[HSE12] ordered HfS0.5Te1.5 (C2/m, monoclinic), sheet, 3 layers thick (remark: doubtful): theoretical lowest direct band-gap energy E_dir = 0.322 eV
[GW (G0W0@PBEsol)] β-lead dioxide(110) surface, 7.1-Å-thick slab: theoretical lowest direct band-gap energy E_dir = 1.124 eV